Calculated properties

FeLaCN (P4/nmm) by HSE06 => computed E_gap 0.0 eV